DFT results

Within r2SCAN meta-GGA, Ni6AlSi (P4/mmm, tetragonal) is found to have a Ni 3d partial density of states at the Fermi level per eV per Ni atom of 0.80, an Al 3p partial density of states at the Fermi level per eV per Al atom of 0.067 and a Si 3p partial density of states at the Fermi level per eV per Si atom of 0.12.

Within r2SCAN+rVV10, Pb2SeI2 (R-3m, rhombohedral) is found to have a me* (DOS) of 0.34 m0, a conduction band effective density of states Nc at 300 K of 5e+18 cm⁻³, an energy offset of the second conduction band from the first of 0.99 eV, a hole effective mass mp* of 0.44 m0, a hole DOS effective mass of 0.42 m0 and an effective density of states in the valence band at 300 K of 6.9e+18 cm⁻³.

CaGdAl3O7 (P2_1, monoclinic) was studied in r2SCAN meta-GGA, where its enthalpy of formation equals -3.41 eV per atom.

Within r2SCAN meta-GGA, Y2In2AlSn3 (Pmmm) is found to have a reflectivity for light of wavelength 450 nm of 68 %, a reflectivity for light of wavelength 550 nm of 71 %, a reflectivity for light of wavelength 633 nm of 71 % and a reflectivity for light of wavelength 650 nm of 71 %.

Within r2SCAN+rVV10, Cs4Th2(P2S6)3 (P-1, triclinic) is found to have a bulk modulus of 20 GPa.

Within r2SCAN+rVV10, Pb2CeF8 (C2/m, monoclinic) is found to have a hole effective mass at 14° from the c axis of 2.5 m0, a hole effective mass along the b axis of 3.4 m0 and a hole effective mass at 14° from the normal to the bc plane of 4.6 m0.

Within r2SCAN meta-GGA, YCo4Zn (F-43m, cubic) is found to have a cell volume per atom of 13.8 A^3/atom.

Sr2IrPdIn4 (Amm2) was studied in r2SCAN meta-GGA, where its elastic stiffness constant C11 equals 93.9 GPa, its elastic stiffness constant C12 equals 65.8 GPa, its elastic stiffness constant C13 equals 31.2 GPa, its elastic stiffness constant C22 equals 108 GPa, its elastic stiffness constant C23 equals 37.9 GPa and its elastic stiffness constant C33 equals 65.9 GPa.

Within r2SCAN meta-GGA, MgGa2As2 (P2/m) is found to have a cell volume per atom of 21.0 A^3/atom.

MgFeF4 (C2/c, monoclinic) was studied in r2SCAN+U, where its shortest Mg–F bond length equals 1.97 Å and its shortest Fe–F bond length equals 2.03 Å.

Within r2SCAN meta-GGA, Sc4AlC2Sb (P-6m2) is found to have an interband ε2 at 0.5 eV of 14, an interband ε2 at 0.75 eV of 34, an interband ε2 at 1 eV of 28, an interband ε2 at 1.25 eV of 17, an interband ε2 at 1.5 eV of 16 and an interband ε2 at 2 eV of 13.

Within r2SCAN+rVV10, antifluorite lithium polonide is found to have an average net Bader charge per Li atom of 0.88 e and an average net Bader charge per Po atom of -1.75 e.